Computed values

We ran r²SCAN + SOC on electrons in TlF3 (space group Pnma) and found that its Seebeck coefficient at 900 K (doping 1e+18 per cm³) is -492 μV/K, its Seebeck coefficient at 900 K (doping 1e+19 per cm³) is -297 μV/K and its Seebeck coefficient at 900 K (doping 1e+20 per cm³) is -124 μV/K.

We ran HSE06 + SOC on electron carriers in La₃Au₃Sb₄ (space group No. 220) and found that its Seebeck coefficient at 900 K (doping 1e+18 per cm³) is -399 μV/K, its Seebeck coefficient at 900 K (doping 1e+19 per cm³) is -393 μV/K, its Seebeck coefficient at 900 K (doping 1e+20 per cm³) is -223 μV/K and its Seebeck coefficient at 900 K (doping 1e+21 per cm³) is -85 μV/K.

We ran r²SCAN + SOC on valence-band holes in NaErS₂ (space group No. 166) and found that its Seebeck coefficient at 900 K (doping 1e+18 per cm³) is 751 μV/K, its Seebeck coefficient at 900 K (doping 1e+19 per cm³) is 553 μV/K, its Seebeck coefficient at 900 K (doping 1e+20 per cm³) is 359 μV/K and its Seebeck coefficient at 900 K (doping 1e+21 per cm³) is 182 μV/K.

When electron carriers in Sr₃Lu₄O₉ (space group No. 146) is calculated with r²SCAN + SOC, the Seebeck coefficient at 900 K (doping 1e+18 per cm³) is -529 μV/K, the Seebeck coefficient at 900 K (doping 1e+19 per cm³) is -332 μV/K and the Seebeck coefficient at 900 K (doping 1e+20 per cm³) is -152 μV/K.

When electrons in Ba3SiO (space group Imma) is calculated with r²SCAN + SOC (remark: The undoped crystal's own electrons and holes change the coefficient by 10 μV/K or more up to 10¹⁸ per cm³ at 300 K, up to 10¹⁹ at 600 K and up to 10²⁰ at 900 K, and the second set's often at heavier doping and lower temperature too. Those values hang on the gap, and on giving electrons and holes the same relaxation time. r2SCAN usually makes a gap too narrow. HSE06 gives these bands a gap of 0.34 eV), the Seebeck coefficient at 900 K (doping 1e+18 per cm³) is -11 μV/K, the Seebeck coefficient at 900 K (doping 1e+19 per cm³) is -72 μV/K, the Seebeck coefficient at 900 K (doping 1e+20 per cm³) is -206 μV/K and the Seebeck coefficient at 900 K (doping 1e+21 per cm³) is -97 μV/K.

We ran r²SCAN + SOC on electrons in Ag2CdSnS4 (space group Pmn21) (remark: The undoped crystal's own electrons and holes change the coefficient by 10 μV/K or more up to 10¹⁸ per cm³ at 900 K, and the second set's often at heavier doping and lower temperature too. Those values hang on the gap, and on giving electrons and holes the same relaxation time. r2SCAN usually makes a gap too narrow. HSE06 gives these bands a gap of 1.41 eV) and found that its Seebeck coefficient at 900 K (doping 1e+18 per cm³) is -372 μV/K, its Seebeck coefficient at 900 K (doping 1e+19 per cm³) is -215 μV/K and its Seebeck coefficient at 900 K (doping 1e+20 per cm³) is -81 μV/K.

We ran r²SCAN + SOC on electron carriers in Y₃GaO₆ (space group No. 36) and found that its Seebeck coefficient at 900 K (doping 1e+18 per cm³) is -546 μV/K, its Seebeck coefficient at 900 K (doping 1e+19 per cm³) is -349 μV/K and its Seebeck coefficient at 900 K (doping 1e+20 per cm³) is -165 μV/K.

We ran HSE06 on holes in Li3NdSb2 (space group P-3m1) and found that its Seebeck coefficient at 900 K (doping 1e+18 per cm³) is -8 μV/K, its Seebeck coefficient at 900 K (doping 1e+19 per cm³) is 20 μV/K and its Seebeck coefficient at 900 K (doping 1e+20 per cm³) is 129 μV/K.

When valence-band holes in Ag₂HgSnSe₂S₂ (space group No. 5) is calculated with r²SCAN + SOC (remark: The undoped crystal's own electrons and holes change the coefficient by 10 μV/K or more up to 10¹⁸ per cm³ at 300 K, up to 10¹⁹ at 600 K and up to 10²⁰ at 900 K, and the second set's often at heavier doping and lower temperature too. Those values, of which some even have their sign reversed, hang on the gap, and on giving electrons and holes the same relaxation time. r2SCAN usually makes a gap too narrow. HSE06 gives these bands a gap of 0.74 eV), the Seebeck coefficient at 900 K (doping 1e+18 per cm³) is -88 μV/K, the Seebeck coefficient at 900 K (doping 1e+19 per cm³) is -11 μV/K, the Seebeck coefficient at 900 K (doping 1e+20 per cm³) is 302 μV/K and the Seebeck coefficient at 900 K (doping 1e+21 per cm³) is 170 μV/K.

We ran HSE06 + SOC on electron carriers in vanadium dioxyfluoride (space group No. 62) and found that its Seebeck coefficient at 900 K (doping 1e+18 per cm³) is -847 μV/K, its Seebeck coefficient at 900 K (doping 1e+19 per cm³) is -649 μV/K, its Seebeck coefficient at 900 K (doping 1e+20 per cm³) is -451 μV/K and its Seebeck coefficient at 900 K (doping 1e+21 per cm³) is -255 μV/K.

We ran HSE06 + SOC on electron carriers in kermesite (antimony oxysulfide) (space group No. 2) and found that its Seebeck coefficient at 900 K (doping 1e+18 per cm³) is -632 μV/K, its Seebeck coefficient at 900 K (doping 1e+19 per cm³) is -434 μV/K, its Seebeck coefficient at 900 K (doping 1e+20 per cm³) is -236 μV/K and its Seebeck coefficient at 900 K (doping 1e+21 per cm³) is -41 μV/K.

When electron carriers in sulvanite-type copper tantalum selenide (space group No. 215) is calculated with HSE06 + SOC, the Seebeck coefficient at 900 K (doping 1e+18 per cm³) is -740 μV/K, the Seebeck coefficient at 900 K (doping 1e+19 per cm³) is -542 μV/K, the Seebeck coefficient at 900 K (doping 1e+20 per cm³) is -343 μV/K and the Seebeck coefficient at 900 K (doping 1e+21 per cm³) is -148 μV/K.

We ran HSE06 + SOC on electron carriers in Sc₂SiO₄(CO₃) (space group No. 2) and found that its Seebeck coefficient at 900 K (doping 1e+18 per cm³) is -797 μV/K, its Seebeck coefficient at 900 K (doping 1e+19 per cm³) is -598 μV/K, its Seebeck coefficient at 900 K (doping 1e+20 per cm³) is -400 μV/K and its Seebeck coefficient at 900 K (doping 1e+21 per cm³) is -200 μV/K.

We ran HSE06 + SOC on electrons in ZrP2O7 (space group Pnnm) and found that its Seebeck coefficient at 900 K (doping 1e+18 per cm³) is -671 μV/K, its Seebeck coefficient at 900 K (doping 1e+19 per cm³) is -474 μV/K, its Seebeck coefficient at 900 K (doping 1e+20 per cm³) is -285 μV/K and its Seebeck coefficient at 900 K (doping 1e+21 per cm³) is -144 μV/K.

When valence-band holes in Ca₂Hf₃O₈ (space group No. 12) is calculated with HSE06 + SOC, the Seebeck coefficient at 900 K (doping 1e+18 per cm³) is 832 μV/K, the Seebeck coefficient at 900 K (doping 1e+19 per cm³) is 634 μV/K, the Seebeck coefficient at 900 K (doping 1e+20 per cm³) is 435 μV/K and the Seebeck coefficient at 900 K (doping 1e+21 per cm³) is 237 μV/K.

When electron carriers in AgAu₃S₂ (space group No. 166) is calculated with HSE06 + SOC, the Seebeck coefficient at 900 K (doping 1e+18 per cm³) is -578 μV/K, the Seebeck coefficient at 900 K (doping 1e+19 per cm³) is -384 μV/K, the Seebeck coefficient at 900 K (doping 1e+20 per cm³) is -224 μV/K and the Seebeck coefficient at 900 K (doping 1e+21 per cm³) is -126 μV/K.

We ran r²SCAN + SOC on electron carriers in Pb₂TeO₅ (space group No. 15) and found that its Seebeck coefficient at 900 K (doping 1e+18 per cm³) is -625 μV/K, its Seebeck coefficient at 900 K (doping 1e+19 per cm³) is -428 μV/K, its Seebeck coefficient at 900 K (doping 1e+20 per cm³) is -240 μV/K and its Seebeck coefficient at 900 K (doping 1e+21 per cm³) is -104 μV/K.

We ran r²SCAN + SOC on electrons in cubic YOF (space group F-43m) and found that its Seebeck coefficient at 900 K (doping 1e+18 per cm³) is -831 μV/K, its Seebeck coefficient at 900 K (doping 1e+19 per cm³) is -633 μV/K, its Seebeck coefficient at 900 K (doping 1e+20 per cm³) is -435 μV/K and its Seebeck coefficient at 900 K (doping 1e+21 per cm³) is -243 μV/K.

When valence-band holes in Li₄Ca₂MgSi₂N₆ (space group No. 12) is calculated with HSE06 + SOC, the Seebeck coefficient at 900 K (doping 1e+18 per cm³) is 810 μV/K, the Seebeck coefficient at 900 K (doping 1e+19 per cm³) is 612 μV/K, the Seebeck coefficient at 900 K (doping 1e+20 per cm³) is 414 μV/K and the Seebeck coefficient at 900 K (doping 1e+21 per cm³) is 217 μV/K.

We ran HSE06 + SOC on holes in ZnSeO4 (space group Cmcm) and found that its Seebeck coefficient at 900 K (doping 1e+18 per cm³) is 789 μV/K, its Seebeck coefficient at 900 K (doping 1e+19 per cm³) is 590 μV/K, its Seebeck coefficient at 900 K (doping 1e+20 per cm³) is 393 μV/K and its Seebeck coefficient at 900 K (doping 1e+21 per cm³) is 206 μV/K.

When valence-band holes in ZnBeS₂ (space group No. 122) is calculated with HSE06 + SOC, the Seebeck coefficient at 900 K (doping 1e+18 per cm³) is 739 μV/K, the Seebeck coefficient at 900 K (doping 1e+19 per cm³) is 541 μV/K, the Seebeck coefficient at 900 K (doping 1e+20 per cm³) is 345 μV/K and the Seebeck coefficient at 900 K (doping 1e+21 per cm³) is 165 μV/K.

When electron carriers in InGeS₃ (space group No. 162) is calculated with HSE06 + SOC, the Seebeck coefficient at 900 K (doping 1e+18 per cm³) is -439 μV/K, the Seebeck coefficient at 900 K (doping 1e+19 per cm³) is -246 μV/K and the Seebeck coefficient at 900 K (doping 1e+20 per cm³) is -95 μV/K.

When electron carriers in W₃MoSe₄S₄ (space group No. 156) is calculated with HSE06 + SOC, the Seebeck coefficient at 900 K (doping 1e+18 per cm³) is -577 μV/K, the Seebeck coefficient at 900 K (doping 1e+19 per cm³) is -410 μV/K, the Seebeck coefficient at 900 K (doping 1e+20 per cm³) is -217 μV/K and the Seebeck coefficient at 900 K (doping 1e+21 per cm³) is -90 μV/K.

When valence-band holes in andalusite (Al₂SiO₅) is calculated with HSE06 + SOC, the Seebeck coefficient at 900 K (doping 1e+18 per cm³) is 816 μV/K, the Seebeck coefficient at 900 K (doping 1e+19 per cm³) is 618 μV/K, the Seebeck coefficient at 900 K (doping 1e+20 per cm³) is 420 μV/K and the Seebeck coefficient at 900 K (doping 1e+21 per cm³) is 224 μV/K.